Simulation summary

## Y$_2$BiS [No. 166], spin-orbit: if heavy
the Boltzmann equation for a metal (on r²SCAN's electron-phonon coupling, with PBEsol's spin-orbit correction) results
phonon-limited resistivity at 300 K: 58.88 μΩ cm
phonon-limited resistivity at 300 K along the best direction in r2SCAN, with any correction for spin-orbit coupling: 52.75 μΩ cm
ratio of the highest to the lowest resistivity by direction in r2SCAN, with any correction for spin-orbit coupling: 1.45
mean free path of electrons at 300 K in r2SCAN, with any correction for spin-orbit coupling: 3.7 nm
Drude lifetime of the electrons at 300 K in r2SCAN, with any correction for spin-orbit coupling: 6.4 fs
resistivity at 300 K of a square wire 8 nm wide in r2SCAN, with any correction for spin-orbit coupling: 74.2 μΩ cm

## YMnCo4 [P63mc]
phonons alone in PBEsol, with the spins held in order, at 300 K results
phonon-limited resistivity at 300 K: 56.76 μΩ cm
phonon-limited mean free path of electrons at 300 K: 4.2 nm

## Ti$_2$CdN [No. 194], spin-orbit: if heavy
phonons alone in r²SCAN, at 300 K results
phonon-limited resistivity at 300 K: 22.18 μΩ cm
mean free path of electrons at 300 K in r2SCAN, with any correction for spin-orbit coupling: 7.4 nm

## ScCu$_7$As [No. 129], spin-orbit: if heavy
phonons alone in r²SCAN, at 300 K results
phonon-limited resistivity at 300 K: 11.88 μΩ cm
mean free path of electrons at 300 K in r2SCAN, with any correction for spin-orbit coupling: 13.1 nm

## Be8BC3 [Pm-3m], spin-orbit: if heavy
phonons alone in r²SCAN, at 300 K results
phonon-limited resistivity at 300 K: 9.61 μΩ cm
mean free path of electrons at 300 K in r2SCAN, with any correction for spin-orbit coupling: 18.3 nm

## Y$_3$Zn$_2$N$_4$ [No. 166], spin-orbit: if heavy
phonons alone in r²SCAN, at 300 K results
phonon-limited resistivity at 300 K: 21.05 μΩ cm
mean free path of electrons at 300 K in r2SCAN, with any correction for spin-orbit coupling: 14.0 nm

## ScMg$_2$AlB$_8$ [No. 191], spin-orbit: if heavy
phonons alone in r²SCAN, at 300 K results
phonon-limited resistivity at 300 K: 8.75 μΩ cm
mean free path of electrons at 300 K in r2SCAN, with any correction for spin-orbit coupling: 23.5 nm

## In2SbTe [P4/mmm], spin-orbit: if heavy
the Boltzmann equation for a metal (on r²SCAN's electron-phonon coupling, with PBEsol's spin-orbit correction) results
phonon-limited resistivity at 300 K: 22.42 μΩ cm
phonon-limited resistivity at 300 K along the best direction in r2SCAN, with any correction for spin-orbit coupling: 21.57 μΩ cm
ratio of the highest to the lowest resistivity by direction in r2SCAN, with any correction for spin-orbit coupling: 1.06
mean free path of electrons at 300 K in r2SCAN, with any correction for spin-orbit coupling: 8.5 nm
Drude lifetime of the electrons at 300 K in r2SCAN, with any correction for spin-orbit coupling: 6.5 fs
resistivity at 300 K of a square wire 8 nm wide in r2SCAN, with any correction for spin-orbit coupling: 30.1 μΩ cm

## Co$_2$Ni [No. 62]
phonons alone in PBEsol, with the spins held in order, at 300 K results
phonon-limited resistivity at 300 K: 2.44 μΩ cm
phonon-limited mean free path of electrons at 300 K: 63.6 nm

## Li$_3$Mn$_4$CoNi$_4$Si$_4$ [No. 215]
phonons alone in PBEsol, with the spins held in order, at 300 K results
phonon-limited resistivity at 300 K: 20.61 μΩ cm
phonon-limited mean free path of electrons at 300 K: 9.3 nm

## Co$_2$Pt [No. 71]
phonons alone in PBEsol, with the spins held in order, at 300 K results
phonon-limited resistivity at 300 K: 3.92 μΩ cm
phonon-limited mean free path of electrons at 300 K: 39.7 nm

## FeCo7 [Fm-3m]
phonons alone in PBEsol, with the spins held in order, at 300 K results
phonon-limited resistivity at 300 K: 2.46 μΩ cm
phonon-limited mean free path of electrons at 300 K: 57.9 nm